Calculated properties

compound; symmetry; case; method; remark; result
cubic Zr-Ti-Al compound Zr₂TiAl; #225; -; DFT-PBEsol; -; mean atomic volume 19 Å³/atom
monoclinic Ga₃In₂P₄As (010); #8; film thickness 6.0 Å; DFT-PBEsol; -; conduction band minimum below the vacuum level 4.9 eV
trigonal rubidium sodium beryllium fluoride Rb₃NaBe₂F₈; #164; neutral missing rubidium atom (V(Rb)) (12-fold site), cell size N_atoms = 28; HLE17; -; "net spin magnetic moment per cell 1 μ_B; max. atomic spin moment m_s 0.193 μ_B"
triclinic HgZn₄SeTe₄; #1; -; MS1; doubtful: it includes the strain energy of another functional's geometry; formation enthalpy -0.4 eV/atom
monoclinic Cu₂MgSiSSe₃ (010); #8; film thickness 7.9 Å; hybrid DFT (HSE06); -; calculated direct band gap 2.756 eV
tetragonal Au-Ag-Zn compound Au₂AgZn (110); #123; film thickness 6.3 Å; DFT-PBEsol; doubtful; density of electronic states g(E) within roughly 0.2 eV on either side of the Fermi level 0.259 states/eV per atom
ZrRhZnIn; F-43m; -; DFT-PBEsol; -; lowest ω_opt(Γ) (< 0 if imaginary) 113.2 cm^-1
cubic Ru-Rh-Al compound RuRhAl₂ (110); #225; film thickness 4.2 Å; DFT-PBEsol; -; surface energy σ 2.6 J m-2
cubic ordered Mg₂Si₀.₇₅Ge₀.₂₅; #221; -; PET-OMat-S (machine-learned potential); -; bulk modulus B_0 62 GPa
trigonal SnPb₂Se₂Te; #164; chlorine replacing tellurium (Cl(Te)), 1 in every 4 substituted; r2SCAN+rVV10; -; ΔE_sub -0.6 eV
rhombohedral sodium lithium molybdenum fluoride NaLi₂MoF₆; #148; chlorine replacing fluorine (Cl(F)), 1 in every 24 substituted; hybrid DFT (HSE06); -; "calculated largest energy gap near the Fermi level 4.348 eV; calculated E_LUMO − E_HOMO 4.348 eV; net spin magnetic moment per cell 12 μ_B; max. atomic spin moment m_s 1.998 μ_B"
monoclinic scandium chromium carbide Sc₂CrC₂; #12; niobium replacing scandium (Nb(Sc)) (4-fold site), 1 in every 12 substituted; hybrid DFT (HSE06); -; ΔE_sub 0.0 eV
Mn2FePdCo2; P4mm; -; DFT (r2SCAN); -; "a 2.919 angstrom; c-axis length 8.966 angstrom; density ρ 8.480 g/cm³; nearest-neighbor distance averaged over all atoms 2.491 angstrom; mean bond length at the Co site for 12-fold coordination 2.636 angstrom"
triclinic VCsSSe₂ (100); #2; film thickness 10.9 Å; PBEsol+DMFT; -; "maximum PM-phase persistent d-shell moment 1.277 μ_B; maximum short-time (τ = 0) d-shell moment 2.079 μ_B"
orthorhombic Sr-Au-Ag compound SrAuAg; #62; calcium replacing strontium (Ca(Sr)), 1 in every 8 substituted; DFT (r2SCAN); -; ΔE_sub 0.1 eV
monoclinic indium aluminum gallium antimonide InAl₃GaSb₅; #8; -; GW (G₀W₀@r2SCAN); -; median of the optical transition energies 4.228 eV